DFT results

r²SCAN predicts that the Bi2Sn2Ca(10-11) surface (R-3m, rhombohedral) (film thickness 3.9 Å) has a surface formation energy of 0.55 J m⁻².
GGA-PBEsol gives the perovskite RhSmO3(001) surface (film thickness 8.0 Å) a surface formation energy of 1.46 J m⁻².
DFT-LDA predicts that the (010) surface of ZrIr6Al5 (Cmmm) (12.5 Å film) (remark: doubtful: it includes the strain energy of another functional's geometry) has a surface formation energy of 2.68 J m⁻².
r²SCAN predicts that the In3La5(100) surface (I4/mcm, tetragonal) (film thickness 12.7 Å) has a surface formation energy of 0.95 J m⁻².
r²SCAN gives the (10-11) surface of Nb2W5 (R-3m) (7.6 Å film) a surface formation energy of 3.60 J m⁻².
r²SCAN predicts that the (11-20) surface of SrAuAg2 (R3m) (4.7 Å film) has a surface formation energy of 0.77 J m⁻².
HSE predicts that the (110) surface of RhPtGe (F-43m) (10.1 Å film) (remark: doubtful: it includes the strain energy of another functional's geometry) has a surface formation energy of 1.67 J m⁻².
PET-OMat-S+D3(BJ) (machine-learned potential) predicts that the ZnHgMgS3(010) surface (Imm2, orthorhombic) (film thickness 8.0 Å) has a surface formation energy of 0.57 J m⁻².
r2SCAN+SOC predicts that the Sn6Ru4Ca(001) surface (I-42m, tetragonal) (film thickness 4.9 Å) has a surface formation energy of 1.42 J m⁻².
HSE gives the Cu2RhSc(100) surface (I4/mmm, tetragonal) (film thickness 7.3 Å) (remark: doubtful: it includes the strain energy of another functional's geometry) a surface formation energy of 1.77 J m⁻².
HISS predicts that the Sn4AgPd(101) surface (P4/mmm, tetragonal) (film thickness 3.8 Å) (remark: doubtful: it includes the strain energy of another functional's geometry) has a surface formation energy of 0.51 J m⁻².
HISS+SOC predicts that the (001) surface of WTiO4 (P21) (10.1 Å film) (remark: doubtful: it includes the strain energy of another functional's geometry) has a surface formation energy of 1.33 J m⁻².
r2SCAN+D4 predicts that the ZnBeS2(010) surface (Cm, monoclinic) (film thickness 3.6 Å) has a surface formation energy of 0.55 J m⁻².
SevenNet-l3i5 (machine-learned potential) predicts that the Sc2KRbAs2O(100) surface (I4mm, tetragonal) (film thickness 8.7 Å) has a surface formation energy of 0.55 J m⁻².
r²SCAN predicts that the NiGe(10-10) surface (P6/mmm, hexagonal) (film thickness 10.0 Å) has a surface formation energy of 1.43 J m⁻².
PET-OMat-S (machine-learned potential) gives the (001) surface of PbTe2 (Pa-3) (7.6 Å film) a surface formation energy of 0.11 J m⁻².
LDA+U gives the Nb2FeO6(001) surface (C2/m, monoclinic) (film thickness 17.9 Å) (remark: doubtful: it includes the strain energy of another functional's geometry) a surface formation energy of 1.40 J m⁻².
r2SCAN+SOC gives the ordered Hf0.8Ti0.2N(001) surface (I4/m, tetragonal) (film thickness 6.7 Å) (remark: doubtful: it includes the strain energy of another functional's geometry) a surface formation energy of 1.57 J m⁻².
r2SCAN+SOC predicts that the HfY2N3(110) surface (I4/mmm, tetragonal) (film thickness 9.5 Å) has a surface formation energy of 1.14 J m⁻².
GGA-PBEsol gives the In2ZnPd2(100) surface (P4/mbm, tetragonal) (film thickness 3.4 Å) a surface formation energy of 1.32 J m⁻².
HSE gives the RhSr2BaO5(010) surface (Immm, orthorhombic) (film thickness 11.9 Å) (remark: doubtful: it includes the strain energy of another functional's geometry) a surface formation energy of 1.23 J m⁻².
DFT-LDA gives the AuPd4Nb5(110) surface (P4/mmm, tetragonal) (film thickness 5.9 Å) (remark: doubtful: it includes the strain energy of another functional's geometry) a surface formation energy of 2.56 J m⁻².
SevenNet-0 (machine-learned potential) gives the PdCrP(10-10) surface (P-62m, hexagonal) (film thickness 16.4 Å) a surface formation energy of 0.95 J m⁻².
HSE predicts that the AgAu2Mn(100) surface (I-4m2, tetragonal) (film thickness 4.0 Å) (remark: doubtful: it includes the strain energy of another functional's geometry) has a surface formation energy of 1.07 J m⁻².
SCAN+rVV10 gives the half-Heusler CdNaAs(110) surface (film thickness 13.8 Å) (remark: doubtful: it includes the strain energy of another functional's geometry) a surface formation energy of 0.49 J m⁻².
r2SCAN+D4 predicts that the (010) surface of Mg2Au3Ag3 (Immm) (9.6 Å film) has a surface formation energy of 0.98 J m⁻².
r2SCAN+SOC predicts that the PtTa(101) surface (P4/mmm, tetragonal) (film thickness 13.8 Å) has a surface formation energy of 2.38 J m⁻².
PET-OMat-S (machine-learned potential) gives the CoY3Te(010) surface (P21/m, monoclinic) (film thickness 3.9 Å) a surface formation energy of 0.91 J m⁻².
sX-LDA gives the (110) surface of LiMgN (F-43m) (5.3 Å film) (remark: doubtful: it includes the strain energy of another functional's geometry) a surface formation energy of 1.71 J m⁻².
HSE gives the Cd2BaK2Te4(010) surface (C2/m, monoclinic) (film thickness 4.6 Å) (remark: doubtful: it includes the strain energy of another functional's geometry) a surface formation energy of 0.25 J m⁻².
PBEsol+SOC predicts that the Ni2Co(001) surface (Immm, orthorhombic) (film thickness 3.7 Å) has a surface formation energy of 2.72 J m⁻².
r²SCAN gives the Cu2AgNi(11-20) surface (R3m, rhombohedral) (film thickness 3.9 Å) (remark: doubtful: it includes the strain energy of another functional's geometry) a surface formation energy of 1.51 J m⁻².